Calculated properties

Crystal	Symmetry	Case	Functional	Calculated band gap [eV]
Cu2FeAlO4	P-3m1	(10-10) surface, 4.9 Å film	HSE06 hybrid DFT	1.7
ordered HgSe0.5Te0.5	No. 31	(100) surface, 9.0 Å film	DFT-LDA	0.6